We ran r²SCAN on a 2D slab of Sn2ZrHfTe8 (strained +0.75% along both in-plane axes) and found that its avg. NN distance r_NN is 2.905 Å, its thickness t measured between outermost atomic centres is 3.614 Å, its shortest Hf–neighbor distance in the first coordination shell is 2.849 Å and its longest Hf–neighbour distance in the first coordination sphere is 2.964 Å.
When ScGaAl2N4 in Pm (+3.6% shear strain between [001] and [010]) is calculated with GGA-PBE, the m_e* is 0.31 m₀.
We ran GGA-PBE on AlYN2 in P4/mmm and found that its volume per atom is 12.2 Å³/atom.
We ran HSE on Ca3GeS in Pm-3m and found that its calculated direct gap E_g,dir is 0.539 eV.
When Tc2ThSi2 in I4/mmm (+0.8% (001) biaxial strain) is calculated with r²SCAN, the volume per atom is 17.9 Å³/atom.
We ran HSE06@PBE on GaAgCs2Cl6 in P-3m1 (+2.4% strain along [0001], no Poisson relaxation) and found that its calculated direct gap E_g,dir is 3.949 eV.
When ordered InP0.2Sb0.8 in R3m (ε_[0001] = -0.75%, uniaxial) is calculated with GGA-PBE (remark: doubtful), the density of states N(E) averaged over approximately E_F ± 0.2 eV is 0.047 states/eV per atom.
When a 2D slab of AlPd5I2 (uniaxial ΔL/L_0 = +1.5% along the in-plane direction orthogonal to a shortest lattice vector) is calculated with MACE-MPA-0 (machine-learned potential), the E(ε) − E(0) is 1.040 meV atom⁻¹ and the uniaxial membrane stress (negative in compression) is 1.047 N/m.
When RuPdSi in Amm2 is calculated with PET-OMat-S (machine-learned potential), the heat of formation is -0.42 eV per atom.
We ran GGA-PBEsol on ordered Zr0.25Ti0.75N in C2/m and found that its density of states N(E) averaged over approximately E_F ± 0.2 eV is 0.400 states/eV per atom.
When ordered Cd0.5Zn0.5Se in R3m is calculated with GGA-PBEsol, the lowest ω_opt(Γ) (< 0 if imaginary) is 41.12 cm^-1.
We ran r2SCAN+rVV10 on SnPI in P3m1 and found that its heat of formation is -0.17 eV per atom.
When Zn3LaSi2 in P6/mmm (lattice parameters set to LaAg3Si2 values) is calculated with GGA-PBEsol, the density of states N(E) averaged over approximately E_F ± 0.2 eV is 0.491 states/eV per atom.
When MoSnS4 in P3m1 (at 4 gigapascals) is calculated with rev-vdW-DF2, the volume strain ε_V is -7.801 %.
We ran PET-MAD-S 1.6 (machine-learned potential) on Cu5Mo in R-3c (-1.5% (0001) biaxial strain) and found that its E(ε) − E(0) is 6.431 meV atom⁻¹ and its average of the two in-plane principal stresses (tension taken as positive) is -5.747 GPa.
When Zr2SrBaO6 in Fm-3m is calculated with GGA-PBE (remark: without LO-TO splitting), the highest phonon wavenumber at q = 0 (without LO–TO splitting) is 796 cm^-1.
When NaLaTi2O6 in I-42m (+4.5% shear strain between [110] and [001]) is calculated with GGA-PBEsol, the calculated bandgap is 2.05 eV.
When elemental ruthenium is calculated with PW91, the density of states N(E) averaged over approximately E_F ± 0.2 eV is 0.827 states/eV per atom and the ⟨v_F⟩ is 6.654 10⁵ m/s.
When ordered Hf0.5Zr0.5N in P-6m2 (-0.8% (0001) biaxial strain) is calculated with PET-OMat-S (machine-learned potential), the E(ε) − E(0) is 2.596 meV atom⁻¹ and the average of the two in-plane principal stresses (tension taken as positive) is -4.395 GPa.
When CoPtFe2 in Pmmm is calculated with PET-OMat-S (machine-learned potential), the incompressibility is 185 GPa.
When Pb2KPCl2 in P-6m2 (at 2 gigapascals) is calculated with HSE06@PBE, the calculated direct gap E_g,dir is 1.019 eV.
When CoPt3Ge2Si2 in Pm is calculated with GGA-PBE, the volume per atom is 15.3 Å³/atom.
When ZnCd5O6 in P-6m2 is calculated with GGA-PBE, the volume per atom is 15.4 Å³/atom.
We ran DFT-LDA on Ti2AgInO6 in I-42m and found that its volume per atom is 10.7 Å³/atom.
We ran PBE+U on zinc fluorozirconate in Fm-3m and found that its incompressibility is 90 GPa.
We ran GGA-PBE on Zn6CdO7 in Imm2 and found that its heat of formation is -1.36 eV per atom.
We ran PET-OMat-S (machine-learned potential) on In6P2As3Sb in P3m1 and found that its heat of formation is -0.01 eV per atom.
We ran GGA-PBEsol on Zn2Mg2STe3 in Pm (-0.8% (001) biaxial strain) and found that its volume per atom is 27.6 Å³/atom.
We ran r²SCAN on Zr2Al4C5 in R-3m (+0.75% (0001) biaxial strain) and found that its strain along the (0001) plane normal is -0.295 %.
We ran GGA-PBE on PdRuMn6N2 in P4/mmm (remark: doubtful) and found that its density of states N(E) averaged over approximately E_F ± 0.2 eV is 0.723 states/eV per atom, its near-E_F spin polarization is 13.67 % and its maximum site-projected spin moment is 2.899 μ_B.
We ran GFN1-xTB (tight binding) on AlGaIn6N8 in Pm and found that its volume per atom is 16.1 Å³/atom.
We ran GGA-PBE on L10 MnPt (P = 10 GPa, initial space group Cmmm) (remark: doubtful: it includes the strain energy of another functional's geometry) and found that its enthalpy difference with respect to the CsCl-type structure is -30.48 meV atom⁻¹.